1. V_O + Se near the interface of a-Al2O3 on a-InGaZnO4, distance from interface 1 into the amorphous InGaZnO4: 0.2 Å: HISS (remark: one site in one model; a lower structure may be missing; the passivant doesn't stay bonded at the defect; includes a wider rearrangement of the stack; its depth differs with its charge; not checked against measurements) passivation reaction energy (negative if exothermic) exchanging atoms with trigonal Se (Fermi level at mid-gap of amorphous InGaZnO4) -1.12 eV, passivation reaction energy using H2Se as the source and giving off H2 (negative for exothermic), with E_F at mid-gap of amorphous InGaZnO4 -1.09 eV